Calculated properties

compound, space group, case, method, result
Al2B4N5P, R3, -, HSE06+D3, mean atomic volume 11.2 Å3/atom
K3TiTa2O9, P-3m1, -, r2SCAN, mean density of states in a window of roughly ±0.4 eV centred on EF 0.373 states/eV per atom
hexagonal GaMn3Hf3Sb2, P-62m, -, PBEsol, elastic stiffness coefficient c44 -2.04 GPa; highest Γ-point phonon frequency of the simulation cell 247.2 cm⁻¹; maximum local spin moment 3.044 μ_B
orthorhombic Al2AuCa, Cmcm, -, HSE12, mean density of states in a window of roughly ±0.4 eV centred on EF 0.250 states/eV per atom
NaSeAsS, Cc, "neutral S-on-Se antisite, 32-atom cell", OFR2, theoretical largest energy gap near the Fermi level 1.240 eV; theoretical E_gap (HOMO-LUMO) 1.240 eV
trigonal Ba2H3I, P-3m1, "(11-20) face, 4.4 Å thick film", WC, IP 4.47 eV
monoclinic ZnBa2NAs, P2_1/m, "indium substituting for zinc (In(Zn)), 1 of 8 replaced", PBEsol, substitution energy 0.80 eV
orthorhombic SnAl2Sr3Ge, Imm2, "(100) face, 6.5 Å thick film", PBEsol, theoretical band gap Eg 0.00 eV
orthorhombic Ga3La3Ge, Imm2, "neutral missing germanium atom (V(Ge)), calculated in a cell of 35 atoms", r2SCAN, mean density of states in a window of roughly ±0.4 eV centred on EF 0.740 states/eV per atom
rhombohedral ZnBe3Te3S, R3m, -, B1WC, mean atomic volume 21.2 Å3/atom
hexagonal InGaO3, P63/mmc, "Hg substituting for In, 1 in 8", r2SCAN+D3(BJ), net spin magnetic moment per cell 1 μ_B; maximum local spin moment 0.201 μ_B
tetragonal Al8PtNiCo4Ru2, I4/mmm, -, PBEsol, ΔEf -0.68 eV/atom
tetragonal Ni6CoTi, P4/mmm, "lithium substituting for nickel (Li(Ni)) (site 1 of 2), 1 of 24 replaced", PBEsol, mean density of states in a window of roughly ±0.4 eV centred on EF 1.063 states/eV per atom; spin polarization ratio near the Fermi energy -55.82 %; net spin magnetic moment per cell 13.97 μ_B; maximum local spin moment 1.883 μ_B
triclinic Ga5In2P3Sb4, P1, "magnesium substituting for gallium (Mg(Ga)) (site 3 of 5), 1 of 15 replaced", PET-OMat-S (machine-learned potential), substitution energy 0.34 eV
tetragonal InPd2Zr, P4/mmm, "(110) face, 7.2 Å thick film", r2SCAN, specific surface energy 1.11 J/m²
triclinic NbS2F2, P-1, "neutral missing niobium atom (V(Nb)), calculated in a cell of 30 atoms", r2SCAN+D3(BJ), net spin magnetic moment per cell 1 μ_B; maximum local spin moment 0.297 μ_B